amorphous In-Ga-Zn oxide (In:Ga:Zn = 3:1:1), Ga atom (neighbours O at 1.80, 1.80, 1.84 and 1.88 Å; nearest metal Ga at 2.92 Å; 2.58 Å from the defect) at interstitial H (charge +1; as a hydroxyl; nearest metals In at 2.5 Å, Ga at 2.6 Å, Zn at 2.6 Å, In at 2.6 Å and In at 2.7 Å) by LAK on r²SCAN geometries (remark: such values missed their lab check; a learned potential made the glass) -> ⁷¹Ga quadrupole coupling constant (C_Q) -26.6 MHz, ηQ 0.65
diffusion of the pair of substitutional S and a vacancy on Al sites along the Σ11 (113)[1-10] symmetric tilt grain boundary in L12 Al3Sc by DFT (PBEsol) (remark: not checked against measurements) -> energy change on moving the defect from bulk Al3Sc to the boundary (negative if energetically favourable) -0.85 eV
diamond-cubic Ge in Fd-3m, Bi_Ge-V_Ge associate, at the measured lattice, charge 0, spin 1/2, about Cs symmetry, nucleus: Ge with 4 Ge at 2.44 to 2.46 Å, 4.18 Å from the atom with the most spin, mean of 2 alike by r²SCAN on HSE06 geometries (remark: probably depends on the cell's size; sensitive to the k-mesh; rough, as it's sensitive to the k-mesh; the isotropic part lacks core polarization) -> isotropic ⁷³Ge hyperfine constant -4.07 MHz, ⁷³Ge axial hyperfine parameter b (defined by A∥ = a + 2b) -1.18 MHz
magnesium- and tantalum-codoped wurtzite GaN, with 16.7% and 8.33% of cation sites occupied, respectively, stress-free, one quasi-random Ga36Mg8Ta4N48 cell, uniform polarization reversal through the layered hexagonal structure by r2SCAN meta-GGA (remark: not checked against measurements) -> activation barrier for ferroelectric switching 329.5 meV per formula unit, E_reversed − E_initial (dopants fixed in place) 4.6 meV per formula unit, spontaneous polarization Ps (half the switched charge along c) 128.5 μC cm⁻²
WC in P-6m2, Ge diffusion via vacancies, on C's site, paired with a vacancy of C by r2SCAN meta-GGA -> QTAIM charge of Ge in the ground-state configuration -0.52 e, magnetic moment of Ge in the lowest-energy state 0 μ_B, ΔV_rel (ground state) 10.8 Å3, d_min(Ge-W) in the lowest-energy configuration 2.33 Å, d_min(Ge-C) in the lowest-energy configuration 2.85 Å
H_i near the interfaces of the ZrO2/SiO2/Si(001) stack, 1.4 Å into the amorphous ZrO2 from interface 3, the second interface of SiO2 with ZrO2, bonded to 1 O at charge +1, bonded to 2 Zr at charge -1 by TASK (remark: one site in one model; one charge is only metastable; the H stays a proton, with its electrons on the stack's own atoms; the same calculation in HSE06 missed its lab check) -> +1/0 CTL with respect to the VBM of Si 1.09 eV
zinc-blende InAs, Mg_i, charge +2 by r2SCAN meta-GGA -> d(Mg–As) for the 4 closest As atoms 2.65 Å, d(Mg–In) for the 6 closest In atoms 3.21 Å
Al3Cu2 in P-3m1, free-standing wire, 0.43 nm across and running along [0001],, 5 atoms per repeat, as Al3Cu2 by r2SCAN meta-GGA -> average relaxation-induced bond strain with respect to the ideal as-cut geometry -3.4 %, max. NW cross-sectional width (nucleus to nucleus) 2.3 Å